DFT results

Compound & Symmetry & Theory & Result & experimental value \\
\hline
Pb$_8$PtPd & C222 & GGA-PBEsol & density ρ 12.08 g/cm³; nearest-neighbor distance averaged over all atoms 2.873 Å; lattice parameter a 6.677 Å; length of lattice vector b 12.12 Å; cell parameter along the c axis 6.657 Å; average bond length from Pt to its 8 closest atoms 2.886 Å & - \\
AuCsI$_2$Cl & I4/mmm & GGA-PBEsol & density ρ 5.596 g/cm³; nearest-neighbor distance averaged over all atoms 2.842 Å; lattice parameter a 8.112 Å; cell parameter along the c axis 11.17 Å; average Cl nearest-neighbor distance 2.328 Å; average I nearest-neighbor distance 2.684 Å & a = 7.918, c = 11.164 Å (tetragonal distorted perovskite, powder X-ray diffraction) \\
Cu$_2$CdZnF$_8$ & I422 & GGA-PBE & density ρ 5.259 g/cm³; nearest-neighbor distance averaged over all atoms 1.986 Å; lattice parameter a 5.314 Å; cell parameter along the c axis 10.22 Å; average bond length from Cd to its 8 closest atoms 2.355 Å; average bond length from Zn to its 8 closest atoms 2.232 Å & - \\
Al$_5$In$_3$As$_8$ & Amm2 & LDA & density ρ 4.658 g/cm³; nearest-neighbor distance averaged over all atoms 2.470 Å; lattice parameter a 4.086 Å; length of lattice vector b 16.33 Å; cell parameter along the c axis 11.53 Å; average bond length from Al to its 4 closest atoms 2.452 Å & - \\
GaAlTi$_2$O$_6$ & R3 & GGA-PBEsol & density ρ 4.891 g/cm³; nearest-neighbor distance averaged over all atoms 1.917 Å; lattice parameter a 5.015 Å; cell parameter along the c axis 13.49 Å; average bond length from Al to its 6 closest atoms 1.931 Å; average bond length from Ga to its 6 closest atoms 2.031 Å & - \\
Sn$_3$Sr$_2$BaO$_9$ & P$\bar{3}$m1 & GGA-PBE & density ρ 6.365 g/cm³; nearest-neighbor distance averaged over all atoms 2.226 Å; lattice parameter a 5.848 Å; cell parameter along the c axis 7.158 Å; average bond length from Sn to its 6 closest atoms 2.068 Å & - \\
Sn$_3$TiS$_4$Te$_2$Se$_2$ & Cm & GGA-PBEsol & density ρ 5.103 g/cm³; nearest-neighbor distance averaged over all atoms 2.567 Å; lattice parameter a 12.93 Å; length of lattice vector b 7.913 Å; cell parameter along the c axis 7.214 Å; angle between the a and c axes of the conventional cell 123.5 ° & - \\
SnSi5C6 & Pm & GGA-PBEsol & density ρ 4.103 g/cm³; nearest-neighbor distance averaged over all atoms 1.897 Å; lattice parameter a 5.479 Å; length of lattice vector b 3.157 Å; cell parameter along the c axis 7.750 Å; angle between the a and c axes of the conventional cell 90.03 ° & - \\
Bi$_2$HfSrSb$_4$ & P4/mmm & GGA-PBEsol & density ρ 8.948 g/cm³; nearest-neighbor distance averaged over all atoms 3.226 Å; lattice parameter a 5.176 Å; cell parameter along the c axis 8.111 Å; average bond length from Bi to its 8 closest atoms 3.292 Å; average bond length from Sb to its 8 closest atoms 3.292 Å & - \\
Na3LiCl4 & Pm-3m & GGA-PBE & density ρ 2.059 g/cm³; nearest-neighbor distance averaged over all atoms 2.800 Å; lattice parameter a 5.599 Å; average bond length from Na to its 6 closest atoms 2.800 Å; average bond length from Li to its 6 closest atoms 2.800 Å & - \\
Pb$_3$InPd$_{12}$ & Im$\bar{3}$m & LDA & density ρ 13.17 g/cm³; nearest-neighbor distance averaged over all atoms 2.804 Å; lattice parameter a 7.979 Å; average bond length from In to its 12 closest atoms 2.800 Å; average bond length from Pb to its 12 closest atoms 2.828 Å & - \\
Nb$_2$TiWO$_8$ & Pm & GGA-PBEsol & density ρ 6.745 g/cm³; nearest-neighbor distance averaged over all atoms 1.980 Å; lattice parameter a 4.836 Å; length of lattice vector b 2.866 Å; cell parameter along the c axis 9.690 Å; angle between the a and c axes of the conventional cell 90.93 ° & - \\